Simulation summary

r2SCAN+rVV10 gives Ti3Cu3Sb4 (P3m1) a density ρ of 6.98 g/cc, a decomposition energy (negative if stable) of 46 meV/atom, a cohesive energy of 4.15 eV atom⁻¹ and a DOS at E_F of 0.57 per eV per atom.
r2SCAN+rVV10 gives triclinic Cu₄WSe₅ (P1̄, No. 2) a density ρ of 6.58 g/cc, a decomposition energy (negative if stable) of 39 meV/atom, a cohesive energy of 4.12 eV atom⁻¹ and a DOS at E_F of 0.04 per eV per atom.
r2SCAN+U predicts that Mo2O5 (P4/n) has a density ρ of 4.72 g/cc and a decomposition energy (negative if stable) of 124 meV/atom.
r2SCAN meta-GGA gives tetragonal Ag₄TeO₅ (I4̄m2, No. 119) a density ρ of 6.82 g/cc, a decomposition energy (negative if stable) of 54 meV/atom and a cohesive energy of 3.29 eV atom⁻¹.
r2SCAN+U predicts that orthorhombic Fe₂MoO₆ (Aea2, No. 41) has a density ρ of 4.34 g/cc and a decomposition energy (negative if stable) of 99 meV/atom.
vdW-DF-cx gives GeTe (R3m) a density ρ of 5.81 g/cc, a decomposition energy (negative if stable) of 76 meV/atom and a DOS at E_F of 0.14 per eV per atom. Experimentally, GeTe (rhombohedral, R3m) has a density of 6.19 g/cm³.
r2SCAN meta-GGA gives Co3Pd5 (P4/mmm) a density ρ of 10.86 g/cc, a decomposition energy (negative if stable) of -4 meV/atom, a cohesive energy of 4.36 eV atom⁻¹ and a DOS at E_F of 0.62 per eV per atom.
r2SCAN meta-GGA gives ferroelectric KDP (KH₂PO₄) a density ρ of 2.33 g/cc, a decomposition energy (negative if stable) of -23 meV/atom and a cohesive energy of 4.50 eV atom⁻¹. When KH2PO4 (I-42d) is measured, the density is 2.34 g/cm³ (single crystal, at 273 or 293 K).
r2SCAN+U predicts that spinel ZnFe₂O₄ (Fd3̄m, No. 227) has a density ρ of 5.31 g/cc and a decomposition energy (negative if stable) of 0 meV/atom. In the lab, it shows a density of 5.33 g/cm³ (spinel, specific gravity).
r2SCAN meta-GGA predicts that Bi2O3 (P63mc) has a density ρ of 10.15 g/cc, a decomposition energy (negative if stable) of 52 meV/atom and a cohesive energy of 3.85 eV atom⁻¹. In the lab, Bi2O3 (P21/c) shows a cohesive energy of 3.5977 eV per atom (298 K, standard enthalpy of atomisation). In the lab, Bi2O3 (α, P21/c) shows a density of 9.4 g/cm³ (X-ray density).
r2SCAN+U predicts that monoclinic Cu₅O₄ (C2/m, No. 12) has a density ρ of 6.29 g/cc and a decomposition energy (negative if stable) of 56 meV/atom.
r2SCAN+U predicts that NiIr2O5 (Cmc21) has a density ρ of 10.47 g/cc, a decomposition energy (negative if stable) of 61 meV/atom and a DOS at E_F of 0.36 per eV per atom.